AuPdPt4 (No. 123), (1 0 1) face, film 10.8 angstroms in thickness; r2SCAN; mean nearest-neighbour (NN) spacing: 2.668 angstrom; separation of the film's two opposite outermost atomic planes: 9.666 angstrom; shortest nearest-neighbor distance: 2.570 angstrom
Sn4MoS10 (No. 12), two-dimensional (2D) nanosheet, N = 2 layers; HISS; magnetic moment: 0.13 μ_B/atom
InAu2Lu2 (No. 127), point defect Cu_Au, 1 in every 12 substituted; HSE06; substitutional energy: 1.03 eV
Bi3Zr4 (No. 220), point defect V_Bi⁰, 28 atoms/cell; r2SCAN+SOC; DOS within ~0.4 eV of EF: 0.735 states/eV per atom
WRb2Br6 (No. 225), (1 1 1) face, film 6.0 angstroms in thickness; PBEsol; DOS within ~0.2 eV of EF: 1.246 states/eV per atom
HfBi2SrO6 (No. 146); RS-DDH; theoretical largest spacing between adjacent energy levels near the Fermi level: 4.609 eV; theoretical HOMO-LUMO gap: 4.609 eV
Pt2Mg5 (No. 2); r2SCAN; DOS within ~0.4 eV of EF: 0.350 states/eV per atom
PdMn2Sc3Ge3 (No. 38); PBEsol (remark: not the ground state); unit-cell parameter a: 3.850 angstrom; lattice constant b: 11.25 angstrom; cell length c: 6.652 angstrom
LaPd2O4 (I41/a), neutral La-on-Pd antisite, 28-atom cell, from the pure elements; r2SCAN; formation enthalpy: -6.09 eV
Cd5SSe4 (No. 119); PET-MAD-S 1.6 (machine-learned potential); softest optical mode frequency at q = 0 (negative if unstable): 34.69 cm⁻¹
Pt2PdNi4 (R3m); r2SCAN; DOS within ~0.2 eV of EF: 0.743 states/eV per atom; DOS spin polarization near EF: -56.32 %; highest spin moment of any atom: 1.085 μB
Zr3Co2In3 (P31m), neutral In interstitial, 24-atom cell; HSE12s; DOS within ~0.4 eV of EF: 0.435 states/eV per atom
Ga3PAsSb (P-4m2); r2SCAN; unit-cell parameter a: 4.068 angstrom; cell length c: 17.24 angstrom
Ti3TaGe2Si6 (C222), neutral Si-on-Ge antisite, 24-atom cell, from the pure elements; optB88-vdW (remark: doubtful: it includes the strain energy of another functional's geometry); formation enthalpy: -0.28 eV
MnSnAgTe3, (001)-cut slab, around 9 Å in thickness, indices relative to the ordered structure's axes, outermost Te exchanged for S; r2SCAN; highest spin moment of any atom: 4.192 μB
PdNaKSe2 (No. 36); PET-OMAD-S (machine-learned potential); Voigt–Reuss–Hill shear modulus: 14.94 GPa; VRH-averaged elastic modulus E: 38.51 GPa; Poisson's ratio νH in the Hill approximation: 0.289; longitudinal wave speed cL in a polycrystal: 3.380 km s⁻¹; isotropic aggregate VS: 1.842 km s⁻¹; Debye characteristic temperature from elastic data: 210.2 K
silver monochloride (No. 136), (1 1 0) face, film 7.5 angstroms in thickness; HSE06 (remark: doubtful: the cells may differ in a second way, such as a distortion that only some of them made, so their differences needn't come from the stated change); E_vac − E_CBM: 3.89 eV; vs lab value: AgCl (Fm-3m): electron affinity = 3 eV
Ta2BSe2 (No. 166); TASK; theoretical band gap: 0.00 eV
CuBaSi (No. 198), point defect Sr_Ba, 1 in every 8 substituted; PBEsol; substitutional energy: 0.02 eV
Pt3Pd3Cr2 (No. 69); r2SCAN; mean atomic volume: 14.7 Å3/atom
ZnSc2 (No. 139), (1 0 0) face, film 6.5 angstroms in thickness; HISS; theoretical band gap: 0.00 eV
RhTi2 (No. 139), point defect Ga_Rh, 1 in every 9 substituted; PBEsol; DOS within ~0.4 eV of EF: 0.660 states/eV per atom
Ag3AuY2 (No. 99); PET-OMAD-S (machine-learned potential); mean atomic volume: 20.4 Å3/atom
GeSiC (No. 8); r2SCAN; mean atomic volume: 14.2 Å3/atom